1. RbCaNpBr6 in P-31c: r2SCAN+U opposite-spin valence band edge below the VBM 1.55 eV, absolute difference between majority- and minority-spin CBM energies 0.85 eV
2. C3H6N2O4 in P21/c: r2SCAN+rVV10 valence-band separation Ev1 − Ev2 0.00 eV
3. MnO8Sr4Ti in Cmmm: r2SCAN+U shifted to the HSE06 gap refractive index at 589 nm for light polarized along a 2.17, refractive index along the b axis at 589 nm 2.20, refractive index at 589 nm for light polarized along c 2.17
4. BiSn2Sr2 in P4/mbm: r2SCAN+rVV10 (remark: metallic, and in good metals electrons carry most of the heat) K/G 2.16, speed of longitudinal sound waves 3.26 km s⁻¹, vt 1.74 km s⁻¹, Debye velocity 1.95 km s⁻¹, characteristic Debye temperature Θ 181 K, minimum lattice contribution to the thermal conductivity 0.36 W/mK
5. Ca3Cu8Zn in R3m: r2SCAN meta-GGA electronic density of states at the Fermi level N(EF) 0.45 per eV per atom
6. YPd9Au2 in P4/mmm: r2SCAN meta-GGA average interband ε₂ between 800 and 2500 nm 45
7. half-Heusler InLiSn: r2SCAN meta-GGA K/G 1.65, speed of longitudinal sound waves 3.71 km s⁻¹, vt 2.15 km s⁻¹, Debye velocity 2.38 km s⁻¹, characteristic Debye temperature Θ 242 K, minimum lattice contribution to the thermal conductivity 0.52 W/mK
8. Br6Cs5Ga in C2/m: r2SCAN+rVV10 shifted to the HSE06 gap absorption threshold for vertical transitions at α = 1 μm⁻¹ 4.91 eV, calculated onset energy in excess of the band gap Eg 0.01 eV, absorption threshold for vertical transitions at α = 10 μm⁻¹ 4.99 eV, direct contribution to the absorption coefficient at 589 nm 0.00 per μm, theoretical maximum power conversion efficiency of a 0.5 μm thick solar cell from direct absorption 0.0 %
9. BaCaMgSb2 in Cmc21: r2SCAN+rVV10 modulus of rigidity (G) 25.3 GPa, Young's modulus of elasticity 62.0 GPa, Poisson ratio 0.23, crystallographic density Dx 4.47 g cm⁻³, bulk modulus B 36.8 GPa, universal anisotropy factor AU 0.44
10. GdNpO4 in P4/mmm: r2SCAN meta-GGA elastic tensor component C11 321 GPa, elastic tensor component C12 196 GPa, elastic tensor component C13 104 GPa, elastic tensor component C33 383 GPa, elastic tensor component C44 48.0 GPa, elastic tensor component C66 142 GPa
11. C13H8ClNO3 in P-1: r2SCAN+rVV10 N-site Vzz -1.90 ×10²¹ V/m², EFG asymmetry parameter η at the N site 0.22, modulus of the nitrogen nuclear quadrupole coupling e²Qq/h 0.939 MHz, highest-frequency N NQR line 0.756 MHz, Cl-site Vzz 35.9 ×10²¹ V/m², EFG asymmetry parameter η at the Cl site 0.10
12. CsK2O5RbSb2 in Cm: r2SCAN meta-GGA conduction-band density-of-states effective mass 1.6 m0, CB effective density of states at 300 K 5.2e+19 cm⁻³, energy separation between the two lowest conduction bands 0.15 eV, hole effective mass 3.9 m0, hole DOS mass mdh 5.2 m0, effective density of states for holes at T = 300 K 3e+20 cm⁻³
13. CaGaNi2 in R-3m: r2SCAN meta-GGA 3d orbital population per Ni atom (occupied states) 9.0, Ni 3d-band center vs. EF (occupied states) -1.79 eV, 4s orbital population per Ga atom (occupied states) 1.4, Ga 4s-band center vs. EF (occupied states) -7.05 eV, 4p orbital population per Ga atom (occupied states) 2.9, Ga 4p-band center vs. EF (occupied states) -2.93 eV
14. Hg3SeTe2 in Imm2: r2SCAN+rVV10 4p orbital population per Se atom (occupied states) 4.9, Se 4p-band center vs. EF (occupied states) -2.86 eV
15. Br2CdH6N2 in C2/m: r2SCAN+rVV10 4d orbital population per Cd atom (occupied states) 10, normalized first moment of the occupied Cd 4d projected density of states about the VBM -6.61 eV, 2p orbital population per N atom (occupied states) 4.4, normalized first moment of the occupied N 2p projected density of states about the VBM -5.18 eV, 1s orbital population per H atom (occupied states) 0.4, normalized first moment of the occupied H 1s projected density of states about the VBM -6.35 eV
16. KNpS2 in R-3m: r2SCAN+rVV10 formation energy from the elements -1.94 eV atom⁻¹
17. MoPdPt4 in C2/m: r2SCAN meta-GGA partial DOS of Mo 4d states at EF per eV and Mo atom 1.64, partial DOS of Pd 4d states at EF per eV and Pd atom 0.93, partial DOS of Pt 5d states at EF per eV and Pt atom 0.75
18. Li7O6Sb in R3: HSE06 hybrid DFT calculated smallest valence-to-conduction band separation at the same k-point 5.75 eV, calculated energy gap including spin-orbit interaction 5.68 eV, calculated direct band gap with SOC 5.75 eV
19. Be2(AsO4)(OH)·2H2O in P21/c: r2SCAN+rVV10 shifted to the HSE06 gap refractive index n (λ → ∞) 1.54, high-frequency dielectric constant 2.37, real part of the complex refractive index at 589 nm 1.55, optical birefringence (λ → ∞) 0.029, Δn(589 nm) 0.030, νd 73
20. Al5Hf6Nb in Cmmm: r2SCAN meta-GGA partial DOS of Hf 5d states at EF per eV and Hf atom 0.82, partial DOS of Nb 4d states at EF per eV and Nb atom 0.65, partial DOS of Al 3p states at EF per eV and Al atom 0.24
21. Pd4Te in Fdd2: r2SCAN meta-GGA partial DOS of Pd 4d states at EF per eV and Pd atom 0.54, partial DOS of Te 5s states at EF per eV and Te atom 0.087, partial DOS of Te 5p states at EF per eV and Te atom 0.63
22. Bi2LaLi3S6 in C2/m: r2SCAN shifted to the HSE06 gap refractive index n (λ → ∞) 2.76, high-frequency dielectric constant 7.64, real part of the complex refractive index at 589 nm 3.02, optical birefringence (λ → ∞) 0.131, Δn(589 nm) 0.175, νd 8.5
23. ZrCuAgZn in F-43m: r2SCAN meta-GGA avg. Bader charge (Zr) 1.55 e, avg. Bader charge (Cu) -0.65 e, avg. Bader charge (Ag) -0.86 e, avg. Bader charge (Zn) -0.05 e
24. Ir2NiO6 in P321: r2SCAN+U (remark: metallic, and in good metals electrons carry most of the heat) K/G 2.08, speed of longitudinal sound waves 6.31 km s⁻¹, vt 3.41 km s⁻¹, Debye velocity 3.81 km s⁻¹, characteristic Debye temperature Θ 525 K, minimum lattice contribution to the thermal conductivity 1.6 W/mK
25. BaO3Pa in Pm-3m: r2SCAN meta-GGA slope of Eg versus pressure -36.5 meV/GPa, calculated band gap volume deformation potential 4.55 eV, calculated aV (lowest direct gap) 4.55 eV, d ln M/d ln V 0.32, bulk modulus B 125 GPa
26. Eu2YbAsCl3 in P4/mmm: HSE06 hybrid DFT calculated band gap Eg 0.67 eV
27. Nb2V3Si in P63/mmc: r2SCAN meta-GGA mean atomic volume 14.7 A^3/atom
28. double perovskite strontium copper tellurate: r2SCAN meta-GGA average volume of strontium atoms by Bader partitioning 15.9 Å³, average volume of copper atoms by Bader partitioning 8.9 Å³, average volume of tellurium atoms by Bader partitioning 8.3 Å³, average volume of oxygen atoms by Bader partitioning 12.8 Å³
29. Au6HfNb2 in R-3m: r2SCAN meta-GGA interband ε2 at 3 eV 14, interband ε2 at 5 eV 11
30. GdPb3 in Pm-3m: r2SCAN meta-GGA 6p orbital population per Pb atom (occupied states) 2.4, Pb 6p-band center vs. EF (occupied states) -2.71 eV
31. AlAuPdPt in P4mm: r2SCAN meta-GGA electronic density of states at the Fermi level N(EF) 0.28 per eV per atom
32. Y2W2O9 in P21/c: HSE06 hybrid DFT calculated band gap Eg 4.69 eV